Simulation summary

formula; system; method; remark; q(EF = E_VBM), Ge [e]; stable charge q with the Fermi energy at the bottom of the Ge conduction band [e]
O vacancy complexed with added nitrogen near the interface of a GeO2 film with its Ge(001) substrate; 0.4 Å into the amorphous GeO2 from interface 1; HISS; "one site in one model; shallow levels aren't counted"; 1; -1
Ge vacancy defect near the (001) Ge/Al2O3 interface; 7.6 Å into the Ge from interface 1, the upper (001) face of Ge against Al2O3, at a site bonded to 4 Ge; TASK; "one site in one model; shallow levels aren't counted; a nearby site is lower; a lower state of another sort isn't counted"; 0.00; -3